- gaseous OsBr3, name: osmium tribromide: ωB97X-D3(BJ) q_Hirshfeld(Os) 0.23 e, lowest Hirshfeld partial charge on any Br atom -0.10 e, most positive Hirshfeld charge on a single Br atom -0.02 e, Os Hirshfeld spin population 2.28, minimum Hirshfeld spin population on any Br atom 0.24, maximum Hirshfeld spin population on a single Br atom 0.25
- gaseous OsO3, name: osmium trioxide: ωB97X-D3(BJ) q_Hirshfeld(Os) 0.70 e, Hirshfeld partial charge on each oxygen atom -0.23 e
- gaseous OsMe3⁻, singlet, anion of: trimethylosmium: ωB97X-D3(BJ) q_Hirshfeld(Os) -0.13 e, Hirshfeld charge per methyl ligand -0.29 e
- gaseous OsO3F⁺, singlet, cation of: fluorotrioxoosmium: ωB97X-D3(BJ) q_Hirshfeld(Os) 1.22 e, Hirshfeld partial charge on each oxygen atom -0.06 e, q_Hirshfeld(F) -0.04 e